Computed values

Within r²SCAN, ordoñezite (ZnSb2O6) is found to have a calculated least direct gap slope with log volume of -10.2 eV and a hydrostatic bulk modulus of 194 GPa.

Within r2SCAN+U, FeAlF6 (space group R-3) is found to have a calculated least direct gap slope with log volume of 1.01 eV, a log moment slope with log volume of 0.00 and a hydrostatic bulk modulus of 29.1 GPa.

KNaReH9 (space group Pnma) was studied in r²SCAN, where its calculated least direct gap slope with log volume equals 1.16 eV and its hydrostatic bulk modulus equals 23.5 GPa.

AgGa2O2(AsO4) (space group C2/c) was studied in r²SCAN, where its calculated least direct gap slope with log volume equals 0.93 eV and its hydrostatic bulk modulus equals 88.4 GPa.

Tb5O4(SeO3)2Cl3 (space group C2/m) was studied in r²SCAN (remark: 4f levels left out), where its calculated least direct gap slope with log volume equals 0.47 eV and its hydrostatic bulk modulus equals 54.9 GPa.

YWN3 (space group Ama2) was studied in r²SCAN, where its calculated least direct gap slope with log volume equals -0.54 eV and its hydrostatic bulk modulus equals 127 GPa.

Within r2SCAN+U, BaSn2VF8 (space group P-1) is found to have a calculated least direct gap slope with log volume of 1.52 eV, a log moment slope with log volume of 0.00 and a hydrostatic bulk modulus of 30.1 GPa.

Mn3Cr2V(PO4)6 (space group P1) was studied in r2SCAN+U, where its calculated least direct gap slope with log volume equals -0.85 eV, its log moment slope with log volume equals 0.21 and its hydrostatic bulk modulus equals 138 GPa.

Tl2Pt5S6 (space group P21/c) was studied in r²SCAN, where its calculated least direct gap slope with log volume equals -0.84 eV and its hydrostatic bulk modulus equals 71.0 GPa.

Within r2SCAN+rVV10, MoSeS (space group P-6m2) is found to have a calculated least direct gap slope with log volume of -1.65 eV and a hydrostatic bulk modulus of 39.8 GPa.

Rb2HgSnSe4 (space group I-42m) was studied in r2SCAN+rVV10, where its calculated least direct gap slope with log volume equals -0.88 eV and its hydrostatic bulk modulus equals 23.9 GPa.

BaGaSbS4 (space group P21/m) was studied in r2SCAN+rVV10, where its calculated least direct gap slope with log volume equals 0.86 eV and its hydrostatic bulk modulus equals 15.4 GPa.